Computed values

formula, system, theory, remark, "lowest principal value of the elastic dipole (positive if it expands the crystal) (charge +1, Fermi level at the valence band top) [eV]", "middle principal value of the elastic dipole (positive if it expands the crystal) (charge +1, Fermi level at the valence band top) [eV]", "highest principal value of the elastic dipole (positive if it expands the crystal) (charge +1, Fermi level at the valence band top) [eV]"
α-Al₂O₃, "zinc–carbon complex (Zn_Al–C_Al), in its lowest form at each charge", DFT (r2SCAN), the supercell may bias an open shell's anisotropy; not checked against measurements, 2.8, 4.0, 22.5
AlN, "magnesium–magnesium complex (Mg_Al–Mg_Al), in its lowest form at each charge", DFT (r2SCAN), not checked against measurements, 11.0, 13.4, 15.7